Simulation summary

According to DFT (r2SCAN), a (011)-oriented BaYCuSe₃ surface in Cmcm has a specific surface energy of 0.50 J/m². At the DFT (r2SCAN) level, Co(ClO₄)₂ in R3̄ shows a modulus of elasticity in shear of 14 GPa and a Young modulus of 31 GPa. At the DFT (r2SCAN) level, a (100)-oriented antiperovskite Nd₃SnN surface (remark: on the Nd2N side of (100), N next to Nd, H to N and Nd) shows a DFT-r2SCAN reaction barrier for NH₃ dissociation from the adsorbed molecular precursor of 0.63 eV and an energy of the NH₃ dissociation transition state with the r2SCAN functional of -0.108 eV. At the DFT (r2SCAN) level, Zr₃TaO in Pm3̄m shows a volume per atom of 18.0 Å³ per atom.